Calculated properties

* Lu2NAs (P3m1, #156): PBEsol electron band mass 0.25 m_0
* Ag3SnP7 (P21/m), +2% biaxial strain in the (001) plane: r²SCAN (remark: doubtful: the k-points may have missed a band edge, or a crossing of bands) electron band mass 0.36 m_0